{"formula": "RhTa₁₃O₃₄", "sg": "P-1, triclinic", "xc": "the Bethe-Salpeter equation (on r2SCAN's bands)", "binding energy of the lowest singlet exciton by the Bethe-Salpeter equation [eV]": 1.268, "height of the lowest singlet exciton above the lowest triplet [meV]": 445.2, "separation of the lowest singlet from the first that isn't dark [meV]": 834}
{"formula": "Ca3Ge2Cl12", "sg": "C2/m", "case": "gap: G0W0", "xc": "the Bethe-Salpeter equation (on r2SCAN's bands)", "binding energy of the lowest singlet exciton by the Bethe-Salpeter equation [eV]": 1.830, "height of the first bright exciton above the lowest singlet [meV]": 0.000, "separation of the lowest singlet from the first that isn't dark [meV]": 0.000, "total oscillator strength of the first bright exciton [per nm³]": 0.78, "best-polarised oscillator strength of the first bright exciton [per nm³]": 2.3, "height of the lowest singlet exciton above the lowest triplet [meV]": 816.9}
{"formula": "BaNb₂O₆", "sg": "Pbam, orthorhombic", "xc": "the Bethe-Salpeter equation (on r2SCAN's bands)", "binding energy of the lowest singlet exciton by the Bethe-Salpeter equation [eV]": 0.570, "height of the first bright exciton above the lowest singlet [meV]": 0.000, "separation of the lowest singlet from the first that isn't dark [meV]": 0.000, "total oscillator strength of the first bright exciton [per nm³]": 0.34, "best-polarised oscillator strength of the first bright exciton [per nm³]": 1.0, "height of the lowest singlet exciton above the lowest triplet [meV]": 31.7}
{"formula": "CsIBr₂", "sg": "P6₃/mmc, hexagonal", "xc": "the Bethe-Salpeter equation (on r2SCAN's bands)", "binding energy of the lowest singlet exciton by the Bethe-Salpeter equation [eV]": 1.250, "height of the lowest singlet exciton above the lowest triplet [meV]": 463.1, "best-polarised oscillator strength of the first bright exciton [per nm³]": 35.6, "total oscillator strength of the first bright exciton [per nm³]": 11.88, "separation of the lowest singlet from the first that isn't dark [meV]": 717, "height of the first bright exciton above the lowest singlet [meV]": 780}
{"formula": "Li₃CuO₂F₂", "sg": "C2/m, monoclinic", "xc": "the Bethe-Salpeter equation (on r2SCAN's bands)", "binding energy of the lowest singlet exciton by the Bethe-Salpeter equation [eV]": 1.736, "height of the lowest singlet exciton above the lowest triplet [meV]": 578.4, "best-polarised oscillator strength of the first bright exciton [per nm³]": 0.4, "total oscillator strength of the first bright exciton [per nm³]": 0.13, "separation of the lowest singlet from the first that isn't dark [meV]": 1012, "height of the first bright exciton above the lowest singlet [meV]": 1072}
{"formula": "BeBCN₃", "sg": "P1, triclinic", "xc": "the Bethe-Salpeter equation (on r2SCAN's bands)", "binding energy of the lowest singlet exciton by the Bethe-Salpeter equation [eV]": 0.433, "height of the first bright exciton above the lowest singlet [meV]": 0.000, "separation of the lowest singlet from the first that isn't dark [meV]": 0.000, "total oscillator strength of the first bright exciton [per nm³]": 3.14, "best-polarised oscillator strength of the first bright exciton [per nm³]": 9.4, "height of the lowest singlet exciton above the lowest triplet [meV]": 111.7}
{"formula": "GaAl(H₂S)BrCl₅·H₂O", "sg": "P1, triclinic", "case": "gap: G0W0", "xc": "the Bethe-Salpeter equation (on r2SCAN's bands)", "binding energy of the lowest singlet exciton by the Bethe-Salpeter equation [eV]": 1.769, "height of the first bright exciton above the lowest singlet [meV]": 0.000, "separation of the lowest singlet from the first that isn't dark [meV]": 0.000, "total oscillator strength of the first bright exciton [per nm³]": 0.11, "best-polarised oscillator strength of the first bright exciton [per nm³]": 0.3, "height of the lowest singlet exciton above the lowest triplet [meV]": 361.9}
{"formula": "TiTe₃O₈", "sg": "Ia-3, cubic", "case": "gap: G0W0", "xc": "the Bethe-Salpeter equation (on r2SCAN's bands)", "binding energy of the lowest singlet exciton by the Bethe-Salpeter equation [eV]": 0.526, "height of the first bright exciton above the lowest singlet [meV]": 0.000, "separation of the lowest singlet from the first that isn't dark [meV]": 0.000, "total oscillator strength of the first bright exciton [per nm³]": 0.40, "best-polarised oscillator strength of the first bright exciton [per nm³]": 0.4, "height of the lowest singlet exciton above the lowest triplet [meV]": 56.3}
{"formula": "TlMg2SbO6", "sg": "R3", "case": "gap: HSE06", "xc": "the Bethe-Salpeter equation (on r2SCAN's bands)", "binding energy of the lowest singlet exciton by the Bethe-Salpeter equation [eV]": 0.300, "height of the first bright exciton above the lowest singlet [meV]": 0.000, "separation of the lowest singlet from the first that isn't dark [meV]": 0.000}
{"formula": "tellurite (TeO₂)", "xc": "the Bethe-Salpeter equation (on r2SCAN's bands)", "binding energy of the lowest singlet exciton by the Bethe-Salpeter equation [eV]": 0.229, "height of the first bright exciton above the lowest singlet [meV]": 218, "separation of the lowest singlet from the first that isn't dark [meV]": 218, "height of the lowest singlet exciton above the lowest triplet [meV]": 69.4}
{"formula": "Rb₄Th₂(P₂Se₆)₃", "sg": "P-1, triclinic", "xc": "the Bethe-Salpeter equation (on r2SCAN's bands)", "binding energy of the lowest singlet exciton by the Bethe-Salpeter equation [eV]": 0.310, "height of the lowest singlet exciton above the lowest triplet [meV]": 58.7, "separation of the lowest singlet from the first that isn't dark [meV]": 0.000}
{"formula": "Ba₄YBi₂NbO₁₂", "sg": "P2/m, monoclinic", "case": "gap: G0W0", "xc": "the Bethe-Salpeter equation (on r2SCAN's bands)", "binding energy of the lowest singlet exciton by the Bethe-Salpeter equation [eV]": 0.406, "separation of the first bright exciton from the lowest singlet [meV]": 0.000, "separation of the lowest singlet from the first that isn't dark [meV]": 0.000, "total oscillator strength of the first bright exciton [per nm³]": 1.39, "best-polarised oscillator strength of the first bright exciton [per nm³]": 4.2, "height of the lowest singlet exciton above the lowest triplet [meV]": 88.8}
{"formula": "Rb₆PdGe₄Cl₂₄", "sg": "C2/m, monoclinic", "xc": "the Bethe-Salpeter equation (on r2SCAN's bands)", "binding energy of the lowest singlet exciton by the Bethe-Salpeter equation [eV]": 2.388, "separation of the lowest singlet from the first that isn't dark [meV]": 1972, "height of the lowest singlet exciton above the lowest triplet [meV]": 547.1}
{"formula": "Rb2KAg3P2", "sg": "R-3m", "xc": "the Bethe-Salpeter equation (on r2SCAN's bands)", "binding energy of the lowest singlet exciton by the Bethe-Salpeter equation [eV]": 0.156, "best-polarised oscillator strength of the first bright exciton [per nm³]": 1.4, "total oscillator strength of the first bright exciton [per nm³]": 0.93, "separation of the lowest singlet from the first that isn't dark [meV]": 0.000, "height of the first bright exciton above the lowest singlet [meV]": 0.000}
{"formula": "PbSiF₆", "sg": "P-1, triclinic", "xc": "the Bethe-Salpeter equation (on r2SCAN's bands)", "binding energy of the lowest singlet exciton by the Bethe-Salpeter equation [eV]": 1.444, "height of the lowest singlet exciton above the lowest triplet [meV]": 1041.6, "best-polarised oscillator strength of the first bright exciton [per nm³]": 20.2, "total oscillator strength of the first bright exciton [per nm³]": 6.73, "separation of the lowest singlet from the first that isn't dark [meV]": 91, "height of the first bright exciton above the lowest singlet [meV]": 91}
{"formula": "Cu₄Mg₂HfTiO₈", "sg": "C2, monoclinic", "xc": "the Bethe-Salpeter equation (on r2SCAN's bands)", "binding energy of the lowest singlet exciton by the Bethe-Salpeter equation [eV]": 0.526, "total oscillator strength of the first bright exciton [per nm³]": 0.25, "best-polarised oscillator strength of the first bright exciton [per nm³]": 0.8, "height of the lowest singlet exciton above the lowest triplet [meV]": 65.9}
{"formula": "Li₈(NO₃)₆(O₂)", "sg": "P2₁/c, monoclinic", "xc": "the Bethe-Salpeter equation (on r2SCAN's bands)", "binding energy of the lowest singlet exciton by the Bethe-Salpeter equation [eV]": 0.922, "separation of the lowest singlet from the first that isn't dark [meV]": 175, "height of the lowest singlet exciton above the lowest triplet [meV]": 25.0}
{"formula": "Mg₁₁Zn(NO₃)₂(OH)₁₄F₈", "sg": "P1, triclinic", "xc": "the Bethe-Salpeter equation (on r2SCAN's bands)", "binding energy of the lowest singlet exciton by the Bethe-Salpeter equation [eV]": 3.299, "separation of the lowest singlet from the first that isn't dark [meV]": 3257, "height of the lowest singlet exciton above the lowest triplet [meV]": 508.9}
{"formula": "GeTe2Se2S6O18F6", "sg": "P-1", "xc": "the Bethe-Salpeter equation (on r2SCAN's bands)", "binding energy of the lowest singlet exciton by the Bethe-Salpeter equation [eV]": 1.439, "height of the lowest singlet exciton above the lowest triplet [meV]": 1527.2, "best-polarised oscillator strength of the first bright exciton [per nm³]": 0.6, "total oscillator strength of the first bright exciton [per nm³]": 0.21, "separation of the lowest singlet from the first that isn't dark [meV]": 0.000, "height of the first bright exciton above the lowest singlet [meV]": 0.000}
{"formula": "Mg₃ZnO₂(NO₃)(OH)₃", "sg": "P2₁, monoclinic", "xc": "the Bethe-Salpeter equation (on r2SCAN's bands)", "binding energy of the lowest singlet exciton by the Bethe-Salpeter equation [eV]": 2.248, "separation of the lowest singlet from the first that isn't dark [meV]": 1399, "height of the lowest singlet exciton above the lowest triplet [meV]": 461.2}
{"formula": "Tl3TmF6", "sg": "P21/c", "xc": "the Bethe-Salpeter equation (on r2SCAN's bands)", "binding energy of the lowest singlet exciton by the Bethe-Salpeter equation [eV]": 0.963, "height of the lowest singlet exciton above the lowest triplet [meV]": 741.6, "best-polarised oscillator strength of the first bright exciton [per nm³]": 16.1, "total oscillator strength of the first bright exciton [per nm³]": 5.38, "separation of the lowest singlet from the first that isn't dark [meV]": 128, "height of the first bright exciton above the lowest singlet [meV]": 128}
{"formula": "BaCu₂O₄", "sg": "Fmmm, orthorhombic", "xc": "the Bethe-Salpeter equation (on r2SCAN's bands)", "binding energy of the lowest singlet exciton by the Bethe-Salpeter equation [eV]": 1.502, "height of the first bright exciton above the lowest singlet [meV]": 966, "separation of the lowest singlet from the first that isn't dark [meV]": 966, "total oscillator strength of the first bright exciton [per nm³]": 0.46, "best-polarised oscillator strength of the first bright exciton [per nm³]": 1.4, "height of the lowest singlet exciton above the lowest triplet [meV]": 607.4}
{"formula": "KMgHF₂", "sg": "P2/m, monoclinic", "xc": "the Bethe-Salpeter equation (on r2SCAN's bands)", "binding energy of the lowest singlet exciton by the Bethe-Salpeter equation [eV]": 1.361, "height of the first bright exciton above the lowest singlet [meV]": 0.000, "separation of the lowest singlet from the first that isn't dark [meV]": 0.000, "total oscillator strength of the first bright exciton [per nm³]": 4.12, "best-polarised oscillator strength of the first bright exciton [per nm³]": 12.4, "height of the lowest singlet exciton above the lowest triplet [meV]": 696.2}
{"formula": "CsRb4Li4Mg6H7F14", "sg": "Cmmm", "xc": "the Bethe-Salpeter equation (on r2SCAN's bands)", "binding energy of the lowest singlet exciton by the Bethe-Salpeter equation [eV]": 1.167, "height of the lowest singlet exciton above the lowest triplet [meV]": 1532.4, "separation of the lowest singlet from the first that isn't dark [meV]": 0.000}